{"formula": "LaH2F", "sg": "P4/mmm", "xc": "PBE", "elastic constant C13 [GPa]": 6.98, "elastic constant C33 [GPa]": 177.0, "elastic constant C44 [GPa]": 4.19}
{"formula": "FNa₂Te₂Y", "sg": "Cmmm, #65", "xc": "MS2", "remark": "doubtful: it includes the strain energy of another functional's geometry", "formation energy [eV/atom]": -1.72}
{"formula": "CaCsHfNbO₆", "sg": "F-43m, #216", "xc": "LDA", "remark": "doubtful", "hole mass (harmonic mean over directions) [m_e]": 1.435}
{"formula": "cinnabar-type HgSe", "case": "in the HgS lattice", "xc": "GW (G0W0 from PBE)", "calculated smallest direct gap [eV]": 1.061, "experiment": "unstrained HgSe (F-43m): band gap = 0.0 eV (zero-gap material)"}
{"formula": "Al₄AsNP₂", "sg": "Pmm2, #25", "case": "P = 1.5 GPa", "xc": "PET-OMat-S (machine-learned potential)", "volume [Å³/atom]": 18.0}
{"formula": "N₅Nb₃Ta₂", "sg": "P-6m2, #187", "case": "(0001) biaxial strain, ε = +1.6%", "xc": "PBEsol", "energy relative to the unstrained cell [meV/atom]": 12.87, "mean in-plane stress, positive in tension [GPa]": 11.93}
{"formula": "Ir₂TiZn", "sg": "Fm-3m, #225", "case": "(111) biaxial strain, ε = -2.4%", "xc": "PBE", "remark": "doubtful", "density of states within about 0.2 eV of the Fermi level [states/eV per atom]": 0.098}
{"formula": "AlO₃Y", "sg": "Imma, #74", "case": "(001) biaxial strain, ε = -2%", "xc": "PBE", "calculated band gap [eV]": 4.29}
{"formula": "HfSi₂Zr", "sg": "P2₁/c, #14", "case": "-3% uniaxial strain parallel to [001]", "xc": "PBEsol", "volume [Å³/atom]": 16.8}
{"formula": "LuMgO₄Y", "sg": "I4mm, #107", "xc": "PBEsol", "calculated band gap [eV]": 3.20}
{"formula": "CSi", "sg": "P6₃mc, #186", "case": "(0001) biaxial strain, ε = +1%", "xc": "PBEsol", "energy relative to the unstrained cell [meV/atom]": 3.716, "mean in-plane stress, positive in tension [GPa]": 5.724}
{"formula": "InGaAlN3", "sg": "Imm2", "xc": "PBE", "hole mass (harmonic mean over directions) [m_e]": 0.341, "shear modulus (Hill average) [GPa]": 83.93, "Young's modulus (Hill average) [GPa]": 213.7, "Poisson's ratio (Hill average)": 0.273, "Vickers hardness (empirical estimate) [GPa]": 12.67}
{"formula": "NbRh", "sg": "Pmma, #51", "case": "[010]–[100] shear strain: +4.5%", "xc": "SCAN", "density of states within about 0.2 eV of the Fermi level [states/eV per atom]": 0.885, "mean Fermi velocity [10⁵ m/s]": 4.243}
{"formula": "Al₂Sb₅Sc₂Y", "sg": "R3m, #160", "xc": "MACE-MPA-0 (machine-learned potential)", "lowest optical phonon at the zone centre (negative if imaginary) [cm⁻¹]": 42.18}
{"formula": "Ge₃O₈Si", "sg": "C2, #5", "case": "+3% uniaxial strain parallel to [100]", "xc": "PET-OMat-S (machine-learned potential)", "volume [Å³/atom]": 15.8}
{"formula": "SbSi₃Zr₂", "sg": "C2/m, #12", "xc": "PET-OMat-S (machine-learned potential)", "bulk modulus [GPa]": 108}